DFT results

formula, space group, case, functional, remark, result, measured
Bi₂HgS₄, C2/m, -, r²SCAN+rVV10, -, D_calc 6.46 g cm⁻³; crystal binding energy relative to isolated atoms 2.93 eV per atom, "Bi2HgS4 (grumiplucite, C2/m): density = 7.02 g/cm³ (calculated from X-ray cell)"
In₂Pd, Fm-3m, -, r2SCAN, -, D_calc 8.54 g cm⁻³; formation energy with respect to competing phases 9 meV/atom; crystal binding energy relative to isolated atoms 3.45 eV per atom; Fermi-level density of states 0.37 per eV per atom, -
Pd₁₃Zr₇, C2/m, interstitial hydrogen (Hᵢ), r2SCAN, -, H binding energy (one added atom) 0.39 eV; volume change on inserting one H atom 3.9 Å^3; change in the cell's net magnetic moment due to a single hydrogen interstitial 0.00 μ_B, -
β-Mo₂N(100) slab, -, -, r2SCAN, -, work function Φ 3.96 eV, Mo2N (phase not stated): work function = 5.33 eV
"Si-terminated 3C-SiC(111) surface fully covered with Cl, H and NH₂ in a 1:1:1 ratio (ε = +3%)", -, -, our DFT code (LDA), counted from the hydrogen-terminated face, induced surface stress Δσs -0.450 N/m, -
BaCu2, P6/mmm, (11-20) surface, PBE, -, surface energy γ 0.62 J/m², -
diamond (111) with mixed Cl/F/H termination (1/3 ML each) under +1% strain, -, -, PBEsol, -, energy of grafting 0.837 eV per site, -
B₂BaC₂Th, C2/m, -, r2SCAN, -, total magnetic moment per atom 0.00 μB per atom, -
In₄AsP₃ strained by +1.75%, -, -, "VASP (HSE06, coarse mesh)", -, log10 of the direct electron Auger coefficient Cn -30.30 cm⁶/s; energy offset of the lowest satellite valley (X or L) 0.897 eV, -
GeLaNa, Pnma, -, r2SCAN, -, average volume per atom 27.2 Å3/atom, -
HSi(NMe2)3 (T = 100 °C), -, -, B3LYP-D3(BJ) saddle energies with OrbMol vibrations in transition-state theory and a hole-coating simulation, -, "log₁₀ of the exposure P·t required to coat the hole, in Pa·s 6.45; log10 fractional coverage, slower-reacting surface -9.41", -
As₂BaCe, R-3m, -, HSE06, -, computed electronic band gap 0.94 eV, -
BiCl₆LiMg, P312, -, r²SCAN+rVV10, -, D_calc 3.50 g cm⁻³; formation energy with respect to competing phases 24 meV/atom; crystal binding energy relative to isolated atoms 3.28 eV per atom, -
"crystal of GaSb grown at anion share 0.8 and a temperature of 400 °C, with beryllium doping of 10^18.87 per cm³", -, -, VASP (PBEsol with hybrid band edges), "in holes, at the solubility limit", log10 of the maximum achievable doping in cm⁻³ 19.50, -
P₁₃Se₁₁Zr₁₂, Pmm2, -, r²SCAN+rVV10, -, D_calc 5.98 g cm⁻³; formation energy with respect to competing phases 21 meV/atom; crystal binding energy relative to isolated atoms 5.40 eV per atom; Fermi-level density of states 0.27 per eV per atom, -
SeSiTi, Pnma, -, r²SCAN+rVV10, -, D_calc 5.27 g cm⁻³; formation energy with respect to competing phases 191 meV/atom; crystal binding energy relative to isolated atoms 4.92 eV per atom; Fermi-level density of states 0.24 per eV per atom, -
"HfO2: polar orthorhombic HfO2 with 1 O, 1 Y and 2 H added, and 1 Hf removed, in charge state +1, structure 959893", -, -, our DFT code (PBEsol), -, E − E_initial -0.46 eV, -
As₂O₈Zn₃, P-3, -, r2SCAN, -, computed electronic band gap 2.87 eV, -
Au2Pb, Pbcn, (102) surface, r2SCAN, -, surface energy γ 0.64 J/m², -
F₆NaTa, R-3, -, r2SCAN, -, total magnetic moment per atom 0.00 μB per atom, -
Ag(100)|NiO|NiO at +1% strain, -, -, our DFT code (r²SCAN), -, work function 3.75 eV; ordering energy (ΔE_ord) 85.5 meV; overlayer stress 6.86 N/m; work of separation 0.944 J/m², -
BGa₃Nb₂Zr₃, P6₃/mcm, -, r2SCAN, -, formation energy -0.63 eV per atom, -
Cl₂Cs₂I₂Yb(116) slab, I4/mmm, -, r²SCAN+rVV10, may be polar, surface energy γ 0.39 J/m², -
AgPSc₂Te₂, R3m, -, r²SCAN+rVV10, -, total magnetic moment per atom 0.00 μB per atom, -